Calculated properties

MACE-MPA-0 (machine-learned potential) run on La₂CoRh₂Ni in C2/m, monoclinic finished: lowest optical phonon at the zone centre (negative if imaginary) = 72.36 cm⁻¹
PBEsol run on Ni₃Cu₂Ge in Cmmm, orthorhombic finished: lowest optical phonon at the zone centre (negative if imaginary) = 135.1 cm⁻¹
PET-OMat-S (machine-learned potential) run on V₄Pt in R-3m, rhombohedral finished: lowest optical phonon at the zone centre (negative if imaginary) = 144.1 cm⁻¹
r²SCAN run on Cu2Ge2STe3 in R3m finished: lowest optical phonon at the zone centre (negative if imaginary) = -96.93 cm⁻¹
LDA run on CdCu₂SiSe₄ in I-42m, tetragonal finished: lowest optical phonon at the zone centre (negative if imaginary) = 46.28 cm⁻¹
r²SCAN run on NbCoSi in F-43m, cubic, under uniaxial strain of +3% in the [111] direction finished: lowest optical phonon at the zone centre (negative if imaginary) = 269.9 cm⁻¹, mean lattice thermal conductivity at 300 K = 32.93 W/(m K), lattice thermal conductivity across the c axis at 300 K = 33.54 W/(m K), lattice thermal conductivity along the c axis at 300 K = 31.70 W/(m K), mean lattice thermal conductivity at 300 K with a single isotope of each element = 33.08 W/(m K)
optB88-vdW run on Sc₃Te₂Se in P-3m1, trigonal finished: lowest optical phonon at the zone centre (negative if imaginary) = 97.90 cm⁻¹
PBEsol run on Mn6GaSn2Si3 in Cmmm, at 16 GPa finished: lowest optical phonon at the zone centre (negative if imaginary) = 80.72 cm⁻¹
r²SCAN run on ScGa₂AlSb₄ in C2/m, monoclinic finished: lowest optical phonon at the zone centre (negative if imaginary) = 47.39 cm⁻¹
r²SCAN run on germanium ditelluride in Fdd2, orthorhombic, biaxially strained by +3% in the (001) plane finished: lowest optical phonon at the zone centre (negative if imaginary) = 10.51 cm⁻¹
r²SCAN run on SrCo₃Ga₂ in P6/mmm, hexagonal (remark: doubtful) finished: lowest optical phonon at the zone centre (negative if imaginary) = 90.23 cm⁻¹
PBEsol run on ordered Mg₀.₂Hg₀.₄Zn₀.₄Se in I-4m2, tetragonal finished: lowest optical phonon at the zone centre (negative if imaginary) = 21.94 cm⁻¹
PET-MAD-S 1.6 (machine-learned potential) run on La₃Mg₂Ga in P-3m1, trigonal finished: lowest optical phonon at the zone centre (negative if imaginary) = 11.08 cm⁻¹
MACE-MPA-0 (machine-learned potential) run on ordered Na₀.₈Li₀.₂I in R-3m, rhombohedral finished: lowest optical phonon at the zone centre (negative if imaginary) = 25.22 cm⁻¹
PBEsol run on SbNbO4 in Cmc21 finished: lowest optical phonon at the zone centre (negative if imaginary) = 53.83 cm⁻¹
r²SCAN run on ordered Ga₀.₂₅Al₀.₇₅As₀.₂₅Sb₀.₇₅ in P3m1, trigonal finished: lowest optical phonon at the zone centre (negative if imaginary) = 44.54 cm⁻¹
r²SCAN run on VNbC₂ in P-6m2, hexagonal finished: lowest optical phonon at the zone centre (negative if imaginary) = 280.2 cm⁻¹, resistivity from phonons at 300 K (in the basal plane) = 41.18 μΩ cm, resistivity from phonons at 300 K (along c) = 14.84 μΩ cm, electron-phonon coupling constant λ = 1.439, electrons' mean free path at 300 K = 3.950 nm
PET-MAD-S 1.6 (machine-learned potential) run on Ba₄N₂HI in R-3m, rhombohedral finished: lowest optical phonon at the zone centre (negative if imaginary) = 29.24 cm⁻¹
r²SCAN run on Ca₃ZnO₄ in Cmmm, orthorhombic finished: lowest optical phonon at the zone centre (negative if imaginary) = -25.85 cm⁻¹, mean electronic relative permittivity = 3.869, long-wavelength refractive index (mean over directions) = 1.967
MACE-MPA-0 (machine-learned potential) run on ScZn₃AlO₆ in R3m, rhombohedral finished: lowest optical phonon at the zone centre (negative if imaginary) = 58.47 cm⁻¹
r²SCAN run on orthorhombic barium disilicide, under uniaxial strain of -3% in the [010] direction finished: lowest optical phonon at the zone centre (negative if imaginary) = 54.25 cm⁻¹
MACE-MPA-0 (machine-learned potential) run on α-tantalum hemicarbide in P-3m1, trigonal, biaxially strained by -0.8% in the (11-20) plane finished: lowest optical phonon at the zone centre (negative if imaginary) = 116.8 cm⁻¹
PBEsol run on TaAu in P4/nmm finished: lowest optical phonon at the zone centre (negative if imaginary) = 94.58 cm⁻¹
r²SCAN run on ordered In₀.₈Al₀.₂P in I-4m2, tetragonal finished: lowest optical phonon at the zone centre (negative if imaginary) = 56.96 cm⁻¹, mean lattice thermal conductivity at 300 K = 32.11 W/(m K), lattice thermal conductivity across the c axis at 300 K = 36.51 W/(m K), mean lattice thermal conductivity at 300 K with a single isotope of each element = 32.23 W/(m K)